Calculated properties

Cr2Ni3Pt3 in Fmmm, #69 by DFT-PBEsol → average DOS within approximately ±0.4 eV of the Fermi level 1.193 states/eV per atom, spin polarization around the Fermi energy 60.50 %, Voigt–Reuss–Hill shear modulus 120.5 GPa, aggregate Young's modulus Y (VRH) 309.4 GPa, ω_max(Γ) of the simulation cell 273.5 1/cm, highest spin magnetic moment among all atomic sites 2.412 Bohr magnetons
SrRu2GaAs in I4mm, #107 by DFT-r2SCAN → average DOS within approximately ±0.4 eV of the Fermi level 0.419 states/eV per atom, ω_max(Γ) of the simulation cell 282.0 1/cm
In2NSb in P3m1, #156, lattice parameters set to In2NAs values by DFT-r2SCAN → average DOS within approximately ±0.4 eV of the Fermi level 0.243 states/eV per atom
Cr2AlB2 MAB phase by DFT-r2SCAN → average DOS within approximately ±0.4 eV of the Fermi level 0.567 states/eV per atom
Ba2MnCo3Sb4 in C222 by DFT-HSE06 → average DOS within approximately ±0.4 eV of the Fermi level 0.343 states/eV per atom, spin polarization around the Fermi energy -10.37 %, highest spin magnetic moment among all atomic sites 4.101 Bohr magnetons
Ta4NiIr7 in C2/m, #12, -2% isotropic strain within the (001) plane by r²SCAN+rVV10+SOC → average DOS within approximately ±0.4 eV of the Fermi level 0.517 states/eV per atom, strain energy per atom 21.66 meV/atom, mean in-plane stress (negative in compression) -12.13 GPa
Sc2ZrPdPt2 in C2/c, #15, -1% isotropic strain within the (001) plane by DFT-r2SCAN → average DOS within approximately ±0.4 eV of the Fermi level 0.491 states/eV per atom, strain energy per atom 2.917 meV/atom, mean in-plane stress (negative in compression) -2.503 GPa
MgLaY in I4mm, #107 by SOGGA → average DOS within approximately ±0.4 eV of the Fermi level 1.153 states/eV per atom, excess enthalpy over a mechanical mixture of P4/mmm MgLa2 and P4/mmm MgY2 -1.802 meV/atom
BaRhSi3 in Fmm2, #42 by DFT-HSE06 → average DOS within approximately ±0.4 eV of the Fermi level 0.344 states/eV per atom
MgGa5O8 in F-43m by DFT-PBEsol → average DOS within approximately ±0.4 eV of the Fermi level 0.082 states/eV per atom, Voigt–Reuss–Hill shear modulus 65.04 GPa, aggregate Young's modulus Y (VRH) 173.4 GPa, elastic stiffness c11 235.6 GPa, elastic stiffness c12 142.5 GPa, elastic stiffness c44 81.38 GPa
Cd2TaAlB8 in P6/mmm, #191, lattice parameters set to Mg2TaAlB8 values by DFT-r2SCAN → average DOS within approximately ±0.4 eV of the Fermi level 0.149 states/eV per atom
SrCdCu4O6 in Pmm2, +2.4% biaxial strain in the (001) plane by r²SCAN+D3(BJ) → average DOS within approximately ±0.4 eV of the Fermi level 0.299 states/eV per atom, strain energy per atom 10.79 meV/atom, mean in-plane stress (negative in compression) 5.978 GPa
Co4Ni4AsP3 in I4mm, #107 by r²SCAN+rVV10 (remark: doubtful: the average over energy may be far from the value at the Fermi level itself, and can even change the other way) → average DOS within approximately ±0.4 eV of the Fermi level 0.352 states/eV per atom
MnZn6CoN2 in I4/mmm, #139 by DFT-r2SCAN (remark: doubtful: the cell isn't fully relaxed) → average DOS within approximately ±0.4 eV of the Fermi level 0.410 states/eV per atom, spin polarization around the Fermi energy -20.43 %, highest spin magnetic moment among all atomic sites 2.991 Bohr magnetons, excess enthalpy over a mechanical mixture of P4/mmm Zn3CoN and P4/mmm MnZn3N 26.86 meV/atom
TiIr2Sn in I4/mmm by DFT-HSE06 → average DOS within approximately ±0.4 eV of the Fermi level 0.133 states/eV per atom, ω_max(Γ) of the simulation cell 318.9 1/cm
Ti3GaN in Pm-3m, #221 by DFT-PBEsol → average DOS within approximately ±0.4 eV of the Fermi level 1.044 states/eV per atom, ω_max(Γ) of the simulation cell 670.1 1/cm
IrAgCu3 in Cm, #8 by DFT-PBEsol → average DOS within approximately ±0.4 eV of the Fermi level 0.541 states/eV per atom, ω_max(Γ) of the simulation cell 264.0 1/cm
CuAgAl2O4 in I-4 by BLYP → average DOS within approximately ±0.4 eV of the Fermi level 0.553 states/eV per atom
IrSiGe in Pmn21, #31 by DFT-r2SCAN → average DOS within approximately ±0.4 eV of the Fermi level 0.354 states/eV per atom, ω_max(Γ) of the simulation cell 436.8 1/cm, excess enthalpy over a mechanical mixture of Pnnm IrGe2 and Pnnm IrSi2 -12.02 meV/atom
Cr3Si-type Mo3Pt by DFT-HSE06 → average DOS within approximately ±0.4 eV of the Fermi level 0.762 states/eV per atom
Fe2As2O7 in C2/m, #12 by TASK → average DOS within approximately ±0.4 eV of the Fermi level 0.233 states/eV per atom, spin polarization around the Fermi energy -91.84 %, highest spin magnetic moment among all atomic sites 3.818 Bohr magnetons
Pt3AuAl8 in Pm-3m, #221 by DFT-r2SCAN → average DOS within approximately ±0.4 eV of the Fermi level 0.354 states/eV per atom
Ca4YScS6 in C2/m, #12 by r²SCAN+SOC → average DOS within approximately ±0.4 eV of the Fermi level 0.336 states/eV per atom
Mo3SnS7Te in P3m1 by rVV10 → average DOS within approximately ±0.4 eV of the Fermi level 0.116 states/eV per atom, Voigt–Reuss–Hill shear modulus 24.31 GPa, aggregate Young's modulus Y (VRH) 63.05 GPa, elastic stiffness c11 169.8 GPa, elastic stiffness c12 51.42 GPa, elastic stiffness c13 12.66 GPa